## diffusion of the Ni self-interstitial along the Σ3 (111)[1-10] symmetric tilt grain boundary in CsCl-type NiAl
RPBE results
remark: not checked against measurements
segregation energy relative to the same defect in bulk NiAl (negative = favourable): -3.30 eV